Compound & System & Functional & Remark & Result \\
\hline
hydroxylated α-Al2O3(0001), with 15.3 bridging OH per nm² & Si atom (in a molecule with no bond to the surface; bonded to N and 3 C) of intact adsorbed SiMe3(NMe2), coverage 0.73 per nm² & HSE06 ΔSCF on r2SCAN+rVV10 geometries & its lab check passed, but had no case like this & Si 2p3/2 core-level binding energy (CLBE, from the surface's pre-adsorption vacuum level, aligned to one measured peak) 105.29 eV \\
Zn at the Rh(111)/TaN(0001) coincidence interface with Ta-terminated WC-type TaN & areal solute density 1/1.00 nm⁻², commensurate 16:13 surface cells, θ = 13.9°, ε(TaN) = 1.5%, 1.5% & DFT-PBEsol & not checked against measurements; an idealized interface, with no sites tried inside the TaN & impurity segregation energy from substitutional solution in bulk rhodium, energetically most favourable site (negative if bound) -0.17 eV \\
initially bare tetragonal SrTiO3(001), SrO-ended, after replacing 5.0 O per nm² by 2 F each & 1.21 nm² cell & r2SCAN+rVV10 & a rebuilt layer, which a real surface needn't reach; from a provisional projection & pre-modification mean ICOHP of the back bonds to O that survive, at surface Ti that becomes bonded to 1 added F -4.44 eV; mean ICOHP per intact Ti–O back bond in the modified surface, surface Ti carrying 1 added F -4.87 eV \\
bare Ir(111) & surface Ir atom (bonded to H and 9 Ir, and to Si of the adsorbate; 0.1 Å above the adsorbate-free surface's top heavy atom; one of 2 alike) beside reacted SiH2(NMe2)2 (split into C4H12N2Si (on Ir) and 2 × H (on Ir)), coverage 0.98 per nm² & RPBE ΔSCF on r2SCAN+rVV10 geometries & its lab check passed, but had no case like this; other products may be lower & Ir 4f7/2 binding energy (referenced to the Fermi level, calibrated to one measured line) 60.50 eV; ΔEB(Ir 4f7/2) relative to the substrate line -0.30 eV \\